Calculated properties

Pb4SSe2Te (R3m) by SevenNet-l3i5 (machine-learned potential) => volume 30.6 Å³/atom
Ag2Ga2SSe3 (C2), (001) biaxial strain, ε = +1.6% by GLLB-SC => calculated smallest direct gap 1.317 eV
rhombohedral BaTiO3, +1.5% axial strain in the [11-20] direction by DFT-HSE06 => calculated band gap 3.78 eV; vs measured: unstrained BaTiO3 (tetragonal perovskite): band gap = 3.2 eV (approximate value)
CoCu2In (P4/mmm) by SCAN (remark: doubtful: the run may have ended in a false, metastable or unconverged electronic or spin state) => density of states within about 0.2 eV of the Fermi level 0.420 states/eV per atom, mean Fermi velocity 3.857 10⁵ m/s
Lu2Se3 (P21/m) by optB86b-vdW (remark: doubtful: it includes the strain energy of another functional's geometry) => energy relative to the R-3c structure 29.98 meV/atom
Pb7S5Se2 (R-3m) by B3LYP+SOC => calculated smallest direct gap 0.877 eV
ZrIn3 (I4/mmm), (001) biaxial strain, ε = -1.2% by DFT-r2SCAN => calculated band gap 0.00 eV
anatase-type SnO2 by DFT-r2SCAN => mean lattice thermal conductivity at 300 K 24.02 W/(m K), lattice thermal conductivity across the c axis at 300 K 27.06 W/(m K), lattice thermal conductivity along the c axis at 300 K 17.95 W/(m K), mean lattice thermal conductivity at 300 K with a single isotope of each element 24.71 W/(m K); vs measured: SnO2 (P42/mnm): thermal conductivity = 0.295 W/(cm K) (ceramic, 314.6 K, 98 wt% SnO2, bulk density 6.62 g/cm3); SnO2 (rutile, P42/mnm): thermal conductivity = 55 W/(m K) (in the basal plane); SnO2 (tetragonal, P42/mnm): thermal conductivity = 51.4 W/(m K) (single crystal, along c, 298 K, laser flash)